Sc2AsS in R-3m, (11-20) surface, 3.7 Å film
functional: PBEsol
work function Φ: 3.46 eV

TiSi in Cmmm, (010) surface, 10.3 Å film
functional: PBEsol
work function Φ: 3.70 eV

La3Cu in P4/mmm, (110) slab, film 5.1 angstroms in thickness
functional: HSE06
work function Φ: 2.75 eV

Mg2Pd2In3 in C2/m, (110) slab, film 7.8 angstroms in thickness
functional: r2SCAN
remark: doubtful: the cells may differ in a second way, such as a distortion that only some of them made, so their differences needn't come from the stated change
work function Φ: 3.79 eV

Sc6Sb3AsSe2 in C2/m, (010) slab, film 17.7 angstroms in thickness
functional: r²SCAN+D3(BJ)
work function Φ: 3.69 eV

Ba6IrO2 in C2/m, (010) slab, film 4.4 angstroms in thickness
functional: PBEsol
work function Φ: 2.21 eV

CaScSe2 in P4/mmm, (110) slab, film 5.6 angstroms in thickness
functional: HSE06
work function Φ: 2.54 eV

rock-salt thorium monocarbide, (001) slab, film 13.2 angstroms in thickness
functional: r2SCAN
work function Φ: 2.81 eV

MgScRhZn in F-43m, (110) slab, film 4.5 angstroms in thickness
functional: BEEF-vdW
work function Φ: 3.51 eV

Nb2C, (010) film, about 8 Å thick, with V for the outermost Nb
functional: HISS
work function Φ: 3.75 eV

CaPt2Ga2 in I4/mmm, (100) slab, film 4.1 angstroms in thickness
functional: HSEsol
work function Φ: 3.66 eV

Nb8Ir in I4/mmm, (100) surface, 14.5 Å film
functional: PBEsol
work function Φ: 3.85 eV

Ba3MgGe2 in Ibam, (010) slab, film 7.7 angstroms in thickness
functional: LDA
work function Φ: 2.17 eV

LaAu3Al3 in Pmmn, (010) slab, film 10.6 angstroms in thickness
functional: HSE06
work function Φ: 4.12 eV

MgAg3 in P63/mmc, (0001) surface, 7.1 Å film
functional: r2SCAN
work function Φ: 4.25 eV

Au2AgIn in I-4m2, (100) slab, film 4.1 angstroms in thickness
functional: PBEsol
remark: doubtful
work function Φ: 4.37 eV